{"formula": "HfO2 on InGaZnO4 (both amorphous)", "case": "Hf atom (bonded to 6 O at 2.02 to 2.27 Å and 1 F at 2.19 Å; bonded to the added F; 2.2 Å into the amorphous HfO2 from the interface) at an O vacancy with added 2 F (charge +2; 0.9 Å into the amorphous HfO2 from the interface) in a stack", "xc": "PBEsol ΔSCF on HSE06 geometries", "remark": "atoms' shifts narrowly missed their lab check; one small model of the interface; includes a wider rearrangement of the stack; atoms move off their sites; the frozen core made Hf's shifts 21% too large in test molecules", "Hf 4f CLS vs. mean BE inside defect-free a-HfO2 [eV]": 0.19, "initial-state contribution to the Hf 4f core-level shift relative to the mean line position inside defect-free amorphous HfO2 [eV]": 0.14, "final-state contribution to the Hf 4f core-level shift relative to the mean line inside defect-free amorphous HfO2 [eV]": 0.05}
{"formula": "single Cu adatom on the Cu_0.75Mg_0.25 surface alloy on Cu(111) (alloyed in the top layer only)", "xc": "r²SCAN+rVV10", "remark": "the added element's arrangement is assumed", "adatom–Cu bond length (shortest) at the lowest-barrier diffusion transition state [Å]": 2.21, "transition-state height above the clean surface's topmost atom, for the lowest-barrier hop [Å]": 1.35, "Bader partial charge at the lowest-barrier hop's transition state [e]": -0.36, "size of the adatom's Hirshfeld spin moment at the activated state of the easiest hop [μ_B]": 0.00}
{"formula": "cubic tantalum", "sg": "Im-3m", "case": "freestanding 1.17-nm-thick (110)-oriented thin film, 5 atomic layers, with 6.5 N atoms/nm² adsorbed in an ordered layer on the top face, 300 K, current along [1-1-1]", "xc": "PBEsol on rescaled r²SCAN geometries", "remark": "not checked against measurements", "ballistic conductance divided by width (G_b/W) [G₀/nm]": 15.4, "specific ballistic conductance G_b/A [×10¹⁵ S/m²]": 1.03, "bulk-normalized ballistic conductance per area": 0.571, "fraction of bulk conductivity at the same constant scattering time": 0.331, "G_bal/G_bal,clean along the same crystal direction": 0.771}
{"formula": "the aqueous cleavage of the Si-O bond of SiH2(OH)-OSiH3 (a cluster model of hydrogen silsesquioxane) by water (helped by H3PO4)", "case": "3 further explicit waters, etchant at 1 mol/L, an alternative to the lowest path found, direct path with no adduct", "xc": "LC-ωPBE-D3(BJ)/SMD//B3LYP-D4", "remark": "this method missed its lab check", "maximum Gibbs energy rise from the reactants or any minimum to a later transition state at 25 °C [kJ/mol]": 76.0}
{"formula": "a 5-layer stack of BN in Ab Ba Cb Bc Cb stacking", "case": "sites lettered from the bottom, anions in capitals", "xc": "HSE06 on r²SCAN+rVV10 geometries", "remark": "not checked against measurements", "average electrostatic potential at the atoms of layer 2 relative to those of layer 1 (layers numbered from the bottom) [mV]": 18.8, "average electrostatic potential at the atoms of layer 3 relative to those of layer 2 (layers numbered from the bottom) [mV]": -113.3, "average electrostatic potential at the atoms of layer 4 relative to those of layer 3 (layers numbered from the bottom) [mV]": -2.1, "average electrostatic potential at the atoms of layer 5 relative to those of layer 4 (layers numbered from the bottom) [mV]": -21.6}
{"formula": "aqueous cleavage of the Al-O bond of Al(OH)2(H2O)-OSi(OH)3 (a cluster model of a silicate of Al) by oxalic acid", "case": "3 further explicit waters, etchant at 1 mol/L, a path on which the metal first binds the new group", "xc": "ωB97M-V/C-PCM//B3LYP-D4", "remark": "this method missed its lab check; includes the metal's uptake of water; the metal may hold too few waters; forms with a further bridge, which can be much lower, were left out", "Gibbs free energy of association of the separated reactants into the reactant complex at 25 °C [kJ/mol]": -14.4, "ΔG‡(TS1) vs. separated reactants (Al–O formation, 25 °C) [kJ/mol]": 7.8, "relative free energy ΔG of IM1 at 25 °C (bond still intact, new ligand other than water at the metal centre, separated reactants taken as zero) [kJ/mol]": -41.0, "ΔG(separated reactants → transition state 2) for forming the Al–O bond at 25 °C [kJ/mol]": -11.3, "G(INT2) − G(separated reactants) at 25 °C (bond intact, new non-aqua ligand on the metal) [kJ/mol]": -98.0, "free energy of the third activated complex (H transfer) relative to the sum of the individual reactant free energies at 25 °C [kJ/mol]": -45.2}
{"formula": "a-In–Ga–Zn–O with cation ratio In:Ga:Zn = 2:1:2", "case": "Zn atom (neighbours O at 1.97, 1.99 and 2.05 Å; H at 1.63 Å; nearest metal Zn at 2.85 Å; 1.63 Å from the defect) at an O vacancy holding two H (charge 0; as two H on metals; the missing O was bonded to 1 In, 1 Ga and 2 Zn; nearest metals Zn at 2.0 Å, Zn at 2.0 Å, Ga at 2.5 Å, In at 2.8 Å and Zn at 3.1 Å)", "xc": "LAK on r²SCAN geometries", "remark": "such values missed their lab check; a learned potential made the glass; includes a lasting rearrangement of the glass", "C_Q(⁶⁷Zn) [MHz]": 27.3, "quadrupole asymmetry parameter η": 0.29}
{"formula": "sinoite (disilicon dinitride oxide)", "case": "N vacancy (V_N), in its lowest form at each charge", "xc": "DFT-r2SCAN", "remark": "the same atoms are lower as another defect; not checked against measurements", "transition level ε(0/+) measured from the VBM [eV]": 2.33, "pressure coefficient of the energy separation from the VBM up to the (+1/0) level [meV/GPa]": 30, "rate of change with pressure of E_C − E_T for the (+1/0) level [meV/GPa]": 37}
{"formula": "amorphous Ga-Zn oxide (Ga:Zn = 1:2)", "case": "O atom (neighbours Ga at 1.86 Å (which has 4 O), Ga at 1.88 Å (4 O), Zn at 2.02 Å (4 O); 3.78 Å from the defect) at an O vacancy (charge 0; the missing O was bonded to 1 Ga and 2 Zn; nearest metals Zn at 1.4 Å, Ga at 1.5 Å, Zn at 2.2 Å, Ga at 3.2 Å and Ga at 3.5 Å)", "xc": "LAK ΔSCF on r²SCAN geometries", "remark": "not checked against measurements; a learned potential made the glass", "ΔBE(O 1s) relative to the O mean in the defect-free film [eV]": 0.52}
{"formula": "Cl at an interstitial site in low-density amorphous InGaZnO4, ρ = 5.53 g cm⁻³", "case": "at a site where it rests at charge -1 as a chloride ion, with Cl bonded to Ga at 2.37 Å, Zn at 2.43 Å, Fermi level at the conduction band minimum, against ½Cl2", "xc": "DD-PBE0", "remark": "a learned potential made the glass; not checked against measurements; one site in one model", "formation energy of the defect in the -1 charge state [eV]": -1.36}
{"formula": "H-terminated Si(110)", "case": "reaction Si3H8(g) + H* → Si2H5* + SiH4(g) (exchange with a surface group; the molecule's Si atom gives one of its own H atoms to the leaving group, and takes the surface's) at a surface Si atom, 1.25 nm² cell", "xc": "rev-vdW-DF2//r²SCAN+rVV10", "remark": "not checked against measurements", "adsorption energy of the reactant before it reacts (negative values mean binding) [eV]": -0.35, "energy of the separated products relative to the separated reactants [eV]": -0.25, "energy of the adsorbed products relative to the separated reactants, before desorption [eV]": -0.41, "desorption energy E_des (gaseous product) [eV]": 0.17}
{"formula": "wurtzite AlN alloyed with Be and Si at 25% and 25% of the cation sites, respectively", "case": "stress-free, one quasi-random Al24Be12Si12N48 cell", "xc": "r²SCAN+rVV10", "density [g/cm³]": 3.247, "effective polar phonon frequency (⊥ c) [1/cm]": 652, "effective frequency of polar phonons polarized along c [1/cm]": 625}
{"formula": "the gas-phase dissociative ionization e⁻ + SiCl3(OH) → SiCl2(OH)⁺ + Cl + 2 e⁻", "xc": "ωB97M-V//ωB97X-D3(BJ)", "remark": "not checked against measurements", "thermodynamic energy threshold E_thr at 0 K [eV]": 12.26}
{"formula": "aqueous conversion of [Fe(C3H2O4)(H2O)4]⁺ (octahedral, sextet, ligand bound by 2 carboxyl O) to [Fe(C3H3O4)(OH)(H2O)4]⁺ (octahedral, sextet, ligand bound by 1 carboxyl O, protonated at carboxyl O)", "case": "balanced by liquid water; ligand, in any protonation state: malonate", "xc": "r²SCAN-D4/SMD//B3LYP-D4 with no outer waters", "remark": "not checked against measurements", "standard Gibbs free energy change at 25 °C [kJ/mol]": 15.6}
{"formula": "polar dissociation of an isolated TeO2 molecule to TeO⁺ and O⁻ by electron impact", "xc": "PBE0-D3(BJ)//ωB97X-D3(BJ)", "remark": "not checked against measurements", "thermodynamic energy threshold E_thr at 0 K [eV]": 11.58}
{"formula": "the aqueous cleavage of the Ge-Si bond of Ge(SiH3)2(OH)-SiH3 (a cluster model of SiGe) by water", "case": "3 further explicit waters, in pure water, direct path with no adduct", "xc": "ωB97M-V/C-PCM//B3LYP-D4", "remark": "this method missed its lab check; the change with temperature is unreliable; ωB97M-V's barriers for Ge and SiGe are far above those from measured etch rates", "log10 of the Eyring rate constant per bond (s⁻¹) in pure water at 80 °C": -13.7, "log10 of the Eyring rate constant per bond (s⁻¹) in pure water at 160 °C": -10.3}
{"formula": "unimolecular gas-phase decomposition of Sn(GeH3)Cl3 to SnCl3 + GeH3", "xc": "ωB97M-V//ωB97X-D3(BJ)", "remark": "not checked against measurements", "bond dissociation energy (BDE) at 0 K [eV]": 2.62}
{"formula": "aqueous ligand exchange [Bi(H2O)8]³⁺ + SO4²⁻ → [Bi(SO4)(H2O)6]⁺ + 2 H2O", "case": "ligand, in any protonation state: sulfate", "xc": "PBE0-D3(BJ)/SMD//B3LYP-D4 with no outer waters", "remark": "the same calculation in ωB97M-V/SMD missed its lab check; the method's mean absolute error on like measurements is 8.8 log units", "binding constant expressed as log10 K at 25 °C": 15.5}
{"formula": "a shorted capacitor of polar (Pca21) Hf0.5Zr0.5O2 (111) between Ru(0001) electrodes", "case": "6 cation planes thick, ordered alloy, hcp Ru strained to fit the film, abrupt single-domain model, polarization counted from cubic fluorite, with Y in place of all the outermost cations and 1/2 O removed for each outermost cation at its top interface, polarized toward the top interface", "xc": "LDA on r²SCAN+rVV10 geometries", "remark": "the same calculation in HSE06 missed its lab check", "electron barrier Φ_e at the interface with negative bound polarization charge [eV]": 1.45, "electron Schottky barrier height with polarization pointing toward the interface [eV]": 1.70, "hole Schottky barrier height with polarization pointing away from the interface [eV]": 2.45, "p-type Schottky barrier with polarisation pointing towards the interface [eV]": 2.20}
{"formula": "short-circuited Pt/BaTiO3/Pt heterostructure (tetragonal P4mm film, all layers (001)-oriented)", "case": "13 cation planes thick, ending in BaO, fcc Pt strained to fit the film, abrupt single-domain model, at the interface that the polarization points away from", "xc": "r²SCAN+rVV10", "remark": "not checked against measurements", "interplanar distance from the film's interfacial cation layer to the nearest electrode plane [Å]": 2.67, "corrugation of the electrode plane nearest the film [Å]": 0.45, "area-normalized Bader charge of the adjacent half-electrode [e/nm²]": 0.00, "average net Bader charge of the outermost O in the film [e]": -1.17, "maximum height of the film's O atoms above its outermost cation plane [Å]": 0.36}
{"formula": "cubic aluminum", "sg": "Fm-3m", "case": "close-packed A-step edge (square microfacet) on the (111) face, unreconstructed, one layer high, from the vicinal (557) surface with terraces 13.9 Å wide", "xc": "DFT-PBEsol", "remark": "the same calculation in r2SCAN+rVV10 missed its lab check", "step energy per repeat unit along the edge [meV]": 250, "step energy per unit length [meV/Å]": 88.0}
{"formula": "gaseous AlBr3(C2H4)", "case": "name: tribromo(ethylene)aluminium", "xc": "ωB97M-V//ωB97X-D3(BJ)", "E(cation, optimized) − E(cation, neutral geometry) [eV]": -0.70, "energy of the relaxed anion relative to the anion at the neutral geometry [eV]": -1.68}
{"formula": "Si-substituted GaN (P63mc, Ga-site dopant fraction 2.08%, dopant density 9.2×10²⁰ cm⁻³)", "case": "periodic array of neutral dopants, at the undoped r2SCAN lattice, no spin-orbit coupling", "xc": "LAK on r²SCAN geometries", "remark": "not checked against measurements", "Ω_cell × rms electron–dopant matrix element M_kk′ for k and k′ 0.61 Å⁻¹ apart at 1.21 eV from the band edge [eV Å³]": 23}
{"formula": "bond scission of adsorbed CH3C(C)CH3 that gives CH3C(C)CH2* and H* on molybdenum (110)", "xc": "rev-vdW-DF2", "remark": "this method missed its lab check", "activation barrier relative to the adsorbed reactant [eV]": 0.41}
{"formula": "AlN(000-1):H", "case": "reaction Mg(C5H5)2(g) + H* → MgC5H5* + C5H6(g) (exchange with a surface group; the molecule's C atom bonds to the surface group's H atom, and the rest of the molecule stays on the surface) at a surface N atom, H on three top atoms in four, 1.00 nm² cell", "xc": "r²SCAN+rVV10", "remark": "not checked against measurements; includes a rearrangement after desorption", "desorption energy E_des (gaseous product) [eV]": -0.40}
{"formula": "hexagonal vanadium disilicide", "sg": "P6_222", "case": "0.2 at.% excess Si", "xc": "PBEsol + dilute-defect thermodynamics", "remark": "the same calculation in r2SCAN missed its lab check on diffusion in compounds; a lower path may exist", "Q_eff for basal-plane diffusion via V vacancies at 300 °C, E_f + E_m [eV]": 4.88, "total effective activation energy Q for diffusion perpendicular to the c axis by the Si antisite/vacancy defect pair at 300 °C, sum of formation and migration terms [eV]": 4.54, "effective activation energy for V interstitial-mediated diffusion in the basal plane at 300 °C (formation + migration) [eV]": 8.97}
{"formula": "gas-phase DEA reaction ZnClBr + e⁻ → ZnBr⁻ + Cl", "xc": "CCSD(T)//ωB97X-D3(BJ)", "remark": "not checked against measurements", "thermodynamic energy threshold E_thr at 0 K [eV]": 2.20}
{"formula": "gaseous ReO(NH2)", "case": "name: amidooxorhenium", "xc": "r²SCAN-D4//ωB97X-D3(BJ)", "remark": "not checked against measurements", "IP_vert [eV]": 7.81, "adiabatic ionization energy [eV]": 7.79, "vertical first electron affinity [eV]": 1.10}
{"formula": "conversion of HOCl and SiH(SiH3)3 to HCl and SiH(SiH3)2(OSiH3) in an aqueous medium", "case": "undissociated molecules at 1 mol/L in pure water, no explicit solvent", "xc": "r²SCAN-D4/SMD//B3LYP-D4", "remark": "checked against only a few measurements", "ΔG at 25 °C [kJ/mol]": -383.0}
{"formula": "a 3-atom Al cluster on W(110)", "case": "lowest form found, unreacted with the surface", "xc": "DFT-PBEsol", "remark": "the same calculation in r2SCAN+rVV10 missed its lab check; a cluster changed between flat and heaped in this method", "−E_form per atom of the adsorbed cluster, relative to isolated adatoms (positive = stable) [eV]": 0.27, "binding energy of one atom to the rest of the adsorbed cluster, relative to an isolated adatom (positive if bound) [eV]": 0.42, "energy per metal atom referenced to the bulk phase of the metal [eV]": -0.69, "E_b/n relative to isolated gas-phase atoms (positive = bound) [eV]": 4.50}
{"formula": "amorphous oxide of Ga and Zn in the atomic ratio 2:1", "case": "Ga atom (neighbours O at 1.82, 1.85, 1.86 and 1.86 Å; nearest metal Zn at 2.93 Å), defect-free, quenched sample 1", "xc": "HSE06 ΔSCF on r²SCAN geometries", "remark": "not checked against measurements; a learned potential made the glass", "ΔBE(Ga 2p) relative to the Ga mean in the defect-free film [eV]": -0.50}
{"formula": "cubic indium antimonide", "sg": "F-43m", "case": "substitutional Al on the In site at the (111) intrinsic stacking fault, charge 0, relative to its site in the bulk", "xc": "r²SCAN (VASP)", "remark": "not checked against measurements", "E_site at d = 0.5 Å from the fault center (cation-face side, hexagonal layer) [eV]": 0.014, "relative energy of the site in a hexagonally stacked layer 3.3 Å from the fault centre towards the anion-terminated face [eV]": 0.016, "segregation energy in a cubic-stacked layer 4.3 Å from the fault centre towards the cation face [eV]": 0.003, "relative defect energy ΔE at a cubic (k) site 7.1 Å from the fault mid-plane towards the anion-polar face [eV]": 0.006}